Calculated properties

At the harmonic transition-state theory on rev-vdW-DF2 level, the reaction MoH2Cp2* → MoH2(cyclo[CCHCHCHCH])(Cp)* + H* on Si-terminated Mo5Si3(110) (remark: this method missed its lab check on barriers; the saddle has no imaginary mode on a rigid slab) shows a log10 of the forward rate constant in s⁻¹ (200 °C) of 5.7, a log10 of the forward rate constant in s⁻¹ (300 °C) of 6.9, a log10 of the forward rate constant in s⁻¹ (400 °C) of 7.7, a log10 of the backward rate constant in s⁻¹ (300 °C, per site at unit coverages) of -2.0 and a log10 of the reaction probability per collision from the gas (300 °C) of 0.0.
At the PBEsol ΔSCF on r2SCAN+rVV10 geometries level, a surface Ga atom (bonded to 4 O, and to N of the adsorbate; 0.7 Å below the adsorbate-free surface's top heavy atom) beside intact adsorbed HfCp(NMe2)3 on amorphous InGaZnO₄ with a surface OH density of 6.9 nm⁻² (coverage 0.86 per nm²) (remark: its lab check passed, but had no case like this; one small patch, and a learned potential made the glass; the surface is metastable, as it has a lower form; its calibration, in a metal, may not carry over) shows a core-level Ga 2p3/2 binding energy (from the vacuum level of the adsorbate-free surface, calibrated to one measured line) of 1121.55 eV.
At the optB88-vdW//r2SCAN+rVV10 level, imidazole adsorbed on Mo(110) (clean surface) (1.12 nm² cell) (remark: not checked against measurements) shows a molecular adsorption energy (negative if bound) of -2.16 eV.
At the r2SCAN+rVV10 level, yttrium replacing hafnium paired with a vacancy of oxygen at the 180-degree domain wall on (100) in polar orthorhombic (Pca21) Hf₀.₅Zr₀.₅O₂ (with the tetragonal pattern kept and the polar layers in register, cations ordered in planes that alternate along c, charge +1, defect at (0, 0, 0) and (0.25, -0.25, 0.25) of the non-polar parent's cell, 3-fold O site, one defect per 51 Å² of wall) (remark: not checked against measurements; the defect changes its form as the wall passes; a layer can be half reversed, so the wall's places are only nominal; the wall slides freely from some places; the fixed cell favours places midway through a step; the wall is held partway through a step, so it depends on the defects' spacing; uncorrected for its images' field, which can attract the wall) shows a binding energy to the wall (positive if they attract) of 0.702 eV.